{"formula": "Zr₃BN", "sg": "Cmcm", "xc": "r²SCAN", "resistivity at 300 K of a square wire 8 nm wide in r2SCAN, with any correction for spin-orbit coupling [μΩ cm]": 67.1, "Drude lifetime of the electrons at 300 K in r2SCAN, with any correction for spin-orbit coupling [fs]": 8.4, "phonon-limited resistivity at 77 K by Ziman's formula in r2SCAN, with any correction for spin-orbit coupling [μΩ cm]": 6.72, "plasma energy in r2SCAN, with any correction for spin-orbit coupling [eV]": 3.12, "rise of the phonon-limited resistivity with temperature at 300 K in r2SCAN, with any correction for spin-orbit coupling [% per K]": 0.401, "ratio of the highest to the lowest resistivity by direction in r2SCAN, with any correction for spin-orbit coupling": 1.59}